(110)-oriented CdSiP2 chalcopyrite surface, thickness t = 14.0 Å / PET-OMAD-S (machine-learned potential) / surface energy γ: 0.81 J/m^2
IrB3 [P-6m2], (11-20) surface, 4.4 Å film / PBEsol / surface energy γ: 2.33 J/m^2
(0001)-oriented hexagonal InPt3 surface [P6_3/mmc, hexagonal], thickness t = 6.9 Å / HSE06 (remark: doubtful: it includes the strain energy of another functional's geometry) / surface energy γ: 1.42 J/m^2
LaHfAu2Ga2 [P-6m2], (11-20) surface, 6.7 Å film / r²SCAN / surface energy γ: 1.43 J/m^2
(110)-oriented tetragonal PtRh surface [P4/nmm, tetragonal], thickness t = 7.7 Å / HSE06 (remark: doubtful: it includes the strain energy of another functional's geometry) / surface energy γ: 2.39 J/m^2
(010)-oriented orthorhombic PdV4 surface [Fmmm, orthorhombic], thickness t = 8.5 Å / vdW-DF (remark: doubtful: it includes the strain energy of another functional's geometry) / surface energy γ: 2.11 J/m^2
(110)-oriented tetragonal GaNi4Pt4 surface [I4/mmm, tetragonal], thickness t = 11.1 Å / r²SCAN (remark: doubtful) / surface energy γ: 2.04 J/m^2
Co2NiGa3 [P-3m1], (10-10) surface, 10.5 Å film / PBEsol / surface energy γ: 1.79 J/m^2